We ran HSE12s on CuPd₂Pt in Cmcm, no. 63 and found that its density of states within about 0.2 eV of the Fermi energy is 0.972 states/eV per atom.
We ran HSE12s on Ga₄Co₂RuY in R3̄m, no. 166 and found that its density of states within about 0.2 eV of the Fermi energy is 0.339 states/eV per atom.
When a (110)-oriented GaZnIr₂ surface in P4/mmm, no. 123 (8.5 Å film) is calculated with DFT (PBEsol), the density of states within about 0.2 eV of the Fermi energy is 0.620 states/eV per atom.
When a (101̄0)-oriented Cu₂Au₃Zr₃ surface in P6̄2m, no. 189 (11.9 Å film) is calculated with DFT (PBEsol), the density of states within about 0.2 eV of the Fermi energy is 0.995 states/eV per atom.
When a (101)-oriented PdCo₄Hf₅ surface in P4/mmm, no. 123 (9.2 Å film) is calculated with r2SCAN meta-GGA (remark: doubtful), the density of states within about 0.2 eV of the Fermi energy is 0.617 states/eV per atom and the degree of spin polarisation around E_F is 37.68 %.
We ran r2SCAN meta-GGA on Y2NiAl4Si2 in I4/mmm (remark: doubtful) and found that its density of states within about 0.2 eV of the Fermi energy is 0.347 states/eV per atom.
When a (0001)-oriented Zr₃N₂ surface in R3̄c, no. 167 (10.4 Å film) is calculated with optB88-vdW, the density of states within about 0.2 eV of the Fermi energy is 0.762 states/eV per atom.
We ran r2SCAN+D3(BJ) on Al₃Pd₇ in C2/m, no. 12 and found that its density of states within about 0.2 eV of the Fermi energy is 0.286 states/eV per atom.
When the (101) surface of Nb5Pd4Au in P4/mmm (11.1 Å film) is calculated with DFT-LDA, the density of states within about 0.2 eV of the Fermi energy is 0.952 states/eV per atom.
When a (001)-oriented MoZrSi surface in Pnma, no. 62 (12.3 Å film) is calculated with optB88-vdW, the density of states within about 0.2 eV of the Fermi energy is 0.604 states/eV per atom.
We ran DFT (PBEsol) on a (101̄0)-oriented discandium carbide surface in P3̄m1, no. 164 (8.5 Å film) and found that its density of states within about 0.2 eV of the Fermi energy is 1.133 states/eV per atom.
We ran DFT (PBEsol) on the (11-20) surface of Ti2RhN in R-3m (8.7 Å film) and found that its density of states within about 0.2 eV of the Fermi energy is 0.833 states/eV per atom.
When a (010)-oriented Ti₅NbC₆ surface in C2/m, no. 12 (4.6 Å film) is calculated with r2SCAN+SOC, the density of states within about 0.2 eV of the Fermi energy is 0.518 states/eV per atom.
We ran r2SCAN meta-GGA on a thin film exposing the (100) face of In₄Cu₂Au (about 11 Å thick (on the ordered crystal's own axes), with Sn for the outermost In) and found that its density of states within about 0.2 eV of the Fermi energy is 0.385 states/eV per atom.
We ran DFT (PBEsol) on the (001) surface of CsF2 in I4/mmm (17.8 Å film) and found that its density of states within about 0.2 eV of the Fermi energy is 0.443 states/eV per atom.
When FeCr₄Nb₅ in P4/mmm, no. 123 is calculated with HSE03, the density of states within about 0.2 eV of the Fermi energy is 0.897 states/eV per atom, the degree of spin polarisation around E_F is -34.88 % and the maximum local spin moment is 2.471 μB.